DFT results

r²SCAN predicts that Mg substituting for Ni in ilmenite NiTiO3 (R-3) (1 in 8) (remark: not the ground state) has a substitution energy of -3.85 eV. r²SCAN gives Mo substituting for W in TiTa6W (Pm-3) (site fraction 1/4) a substitution energy of -0.01 eV. SevenNet-0 (machine-learned potential) gives Pt substituting for Ag in silver tetracyanoborate (P-43m) (site fraction 1/4) a substitution energy of 0.03 eV. PBEsol predicts that Li substituting for Cu in Rh4CuAl3 (Pmmm) (site fraction 1/4) has a substitution energy of -0.50 eV. HSE06 gives I substituting for Te (site 2 of 3) in CdHg3Te4 (Pmn2_1) (site fraction 1/16) a substitution energy of 0.32 eV. PET-MAD-S 1.6 (machine-learned potential) predicts that Bi substituting for Sn in Ca3PtGa3Sn2 (P31m) (site fraction 1/6) has a substitution energy of -0.35 eV. revTPSS gives Cu substituting for Cr in WCr4Ga (F-43m) (site fraction 1/16) (remark: doubtful: it includes the strain energy of another functional's geometry) a substitution energy of 1.21 eV. optB88-vdW gives Cl substituting for Pt in platinum pernitride (Pa-3) (site fraction 1/8) (remark: doubtful: it includes the strain energy of another functional's geometry) a substitution energy of 5.08 eV. PBEsol gives Bi substituting for Ge (site 1 of 3) in ZrTiNi2Ge4 (P4mm) (site fraction 1/16) a substitution energy of 1.58 eV. PBEsol gives Li substituting for Ni in L12 PtNi3 (site fraction 1/24) a substitution energy of -0.36 eV. HSE06 gives Fe substituting for Rh in ZrRhP (Pnma) (1 in 8) a substitution energy of 2.72 eV. PBEsol predicts that Br substituting for N in c-zirconium(IV) nitride (site fraction 1/16) has a substitution energy of 5.36 eV. PBEsol gives Ti substituting for Ta (site 2 of 2) in HfTa2NbC4 (Pmm2) (site fraction 1/8) a substitution energy of -0.63 eV. LDA gives Pb substituting for In in ScZr9In2 (P4/mmm) (1 in 4) (remark: doubtful: it includes the strain energy of another functional's geometry) a substitution energy of 0.24 eV. HSE06+D3(BJ) gives Cl substituting for S (site 1 of 5) in Sn3PtS5Se3 (Pm) (site fraction 1/10) (remark: doubtful: it includes the strain energy of another functional's geometry) a substitution energy of 0.14 eV. r2SCAN+D3(BJ) gives Ga substituting for Al in cubic Laves phase lanthanum dialuminide (site fraction 1/16) a substitution energy of -0.21 eV. rev-vdW-DF2 predicts that Sb substituting for Se (next to 1 Hf and 2 Sn) in Hf2ZrSn2Se10 (P-1) (site fraction 1/20) (remark: doubtful: it includes the strain energy of another functional's geometry) has a substitution energy of 0.80 eV. HSE06 gives In substituting for Sc in Sc2TiSnN (P4/mmm) (site fraction 1/12) a substitution energy of 3.49 eV. r²SCAN gives Mn substituting for Rh (12-fold site) in Rh3CuGa4 (C2/m) (site fraction 1/12) a substitution energy of 0.99 eV. r2SCAN+SOC gives Ga substituting for Zn in CdHg2ZnTe4 (P-42m) (site fraction 1/4) (remark: doubtful: it includes the strain energy of another functional's geometry) a substitution energy of 0.75 eV. PBEsol gives Cu substituting for Pd (4-fold site) in Pd3Te4 (I41/amd) (1 in 12) a substitution energy of 0.63 eV. SevenNet-l3i5 (machine-learned potential) gives Au substituting for Mg in Mg2CdS2Se (Cmc2_1) (site fraction 1/12) a substitution energy of 3.34 eV. HSE06 predicts that Ag substituting for Cu in ZrNiCuAl (F-43m) (site fraction 1/8) (remark: doubtful: it includes the strain energy of another functional's geometry) has a substitution energy of 0.80 eV. optB86b-vdW predicts that Pb substituting for Al (site 1 of 2) in montebrasite (LiHAlPO5) (site fraction 1/4) (remark: doubtful: it includes the strain energy of another functional's geometry) has a substitution energy of 7.64 eV.